[HSE06 (partly with r2SCAN force constants) + T-matrix and Boltzmann transport] diamond-cubic Ge (Fd-3m), Bi on Ge's site, charge +1, no free-carrier scattering, 1e20 defects/cm³ (remark: the same calculation in r2SCAN missed its lab check on dopants that give free carriers): lattice thermal conductivity at 300 K (free paths limited by boundaries to 20 nm) = 7.01 W/(m K), lattice thermal conductivity at 300 K (free paths limited by boundaries to 100 nm) = 13.4 W/(m K), lattice thermal conductivity at 300 K (free paths limited by boundaries to 1000 nm) = 21.7 W/(m K)
[r2SCAN + T-matrix and Boltzmann transport] 4H-SiC (P63mc), Sc on C's site, 4H polytype, hexagonal (h) C site, charge +1, Sc relaxed off the site, like an interstitial beside a vacancy, no free-carrier scattering, 1e20 defects/cm³, averaged over directions (remark: this method missed its lab check on dopants that give free carriers; the defect's scattering is probably a little low): lattice thermal conductivity at 300 K (with only the defect's force-constant change) = 196 W/(m K)
[HSE06 (partly with r2SCAN force constants) + T-matrix and Boltzmann transport] zinc-blende GaAs (F-43m), C on Ga's site, charge -1, no free-carrier scattering (remark: the same calculation in r2SCAN missed its lab check on dopants that give free carriers; the defect's scattering is probably a little low; from a small supercell, whose images affect the defect strongly; the force constants are rough): lattice thermal conductivity at 300 K (1e17 defects/cm³) = 46.1 W/(m K), lattice thermal conductivity at 300 K (1e18 defects/cm³) = 45.5 W/(m K), lattice thermal conductivity at 300 K (1e19 defects/cm³) = 40.3 W/(m K), lattice thermal conductivity at 300 K (1e20 defects/cm³) = 22.7 W/(m K), lattice thermal conductivity at 300 K (1e21 defects/cm³) = 7.88 W/(m K)
[HSE06 (partly with r2SCAN force constants) + T-matrix and Boltzmann transport] α-aluminium oxide, point defect C_O, 1×10²⁰ defects per cm³ in the -1 charge state, 1 unpaired spin each, without phonon-carrier scattering, isotropic average (remark: the same calculation in r2SCAN missed its lab check on dopants that give free carriers; leaves out scattering by the defect's spin or reorientation): lattice thermal conductivity at 300 K (with only the defect's mass change) = 37.2 W/(m K)